With PBEsol+D3(BJ), we obtain for SnClF3 (No. 63) (external pressure of 3 GPa) a hole effective mass (harmonic mean over directions) of 3.086 m_0.

With PBEsol+D3, we obtain for MgHgGe2P4 (No. 82) (uniaxially strained by -2.4% along [001]) a hole effective mass (harmonic mean over directions) of 0.265 m_0, an energy relative to the unstrained structure of 1.958 meV/atom and a uniaxial stress (tension positive) of -1.146 GPa.

With r2SCAN+D3(BJ), we obtain for Xe (Im-3m) (remark: doubtful) a hole effective mass (harmonic mean over directions) of 1.596 m_0.

Calculations on C4H3N3 (Pc) (+1.5% uniaxial strain along [001]) with rVV10 (remark: doubtful) yield a hole effective mass (harmonic mean over directions) of 4.995 m_0.

Calculations on Cs2AgBiCl6 double perovskite (No. 225) with PBEsol yield a hole effective mass (harmonic mean over directions) of 0.393 m_0.

With r2SCAN+D3(BJ), we obtain for Si3CO8 (No. 5) (remark: doubtful) a hole effective mass (harmonic mean over directions) of 5.071 m_0.

With PBEsol, we obtain for In3Al3P2As4 (No. 156) (-0.75% equibiaxial strain in (0001)) a hole effective mass (harmonic mean over directions) of 0.146 m_0, an energy relative to the unstrained structure of 1.241 meV/atom and a ⟨σ∥⟩ (tension positive) of -1.067 GPa.

Calculations on WAlO4 (No. 12) with GLLB-SC (remark: doubtful) yield a hole effective mass (harmonic mean over directions) of 7.514 m_0.

Calculations on coesite (SiO2) (No. 15) (+1% equibiaxial strain in (100)) with mBJ yield a hole effective mass (harmonic mean over directions) of 5.023 m_0.

With BLYP, we obtain for Al2S3 (No. 109) a hole effective mass (harmonic mean over directions) of 0.874 m_0.

With rVV10, we obtain for C30H18 (C2/c) (at 8 GPa) a hole effective mass (harmonic mean over directions) of 0.937 m_0.

With r2SCAN, we obtain for Ba2YBiO2Te3 (No. 8) (remark: doubtful) a hole effective mass (harmonic mean over directions) of 0.675 m_0.

With EV93, we obtain for AgTeO3 (No. 11) (remark: doubtful) a hole effective mass (harmonic mean over directions) of 2.751 m_0.

Calculations on Hf2PtSe6 (No. 148) with rev-vdW-DF2 yield a hole effective mass (harmonic mean over directions) of 0.308 m_0.

Calculations on C5H7Cl2N5 (Pnma) with r2SCAN+D3(BJ)+SOC yield a hole effective mass (harmonic mean over directions) of 1.821 m_0.

With LAK, we obtain for C30H36Br2N2O4 (No. 2) (remark: doubtful) a hole effective mass (harmonic mean over directions) of 3.169 m_0.

Calculations on C7H5As (No. 7) with HSE06+D3 (remark: doubtful) yield a hole effective mass (harmonic mean over directions) of 1.966 m_0.

With MS-B86bl, we obtain for ZnGeS3 (R-3) a hole effective mass (harmonic mean over directions) of 0.475 m_0.

With PBEsol, we obtain for ZnPb4S3Se2 (No. 139) (remark: doubtful) a hole effective mass (harmonic mean over directions) of 0.415 m_0.

Calculations on In4GaBN6 (No. 143) with LAK yield a hole effective mass (harmonic mean over directions) of 0.289 m_0.

Calculations on Sc5AgSe8 (No. 82) with PBEsol yield a hole effective mass (harmonic mean over directions) of 1.280 m_0.

With TM, we obtain for beta-O (No. 166) (+1% equibiaxial strain in (0001)) (remark: doubtful) a hole effective mass (harmonic mean over directions) of 4.670 m_0.

Calculations on BiGaO3 (No. 99) with vdW-DF yield a hole effective mass (harmonic mean over directions) of 0.727 m_0.

Calculations on C4H2N4S4 (No. 15) (external pressure of 3 GPa) with r2SCAN+D3(BJ)-ATM (remark: doubtful) yield a hole effective mass (harmonic mean over directions) of 2.424 m_0.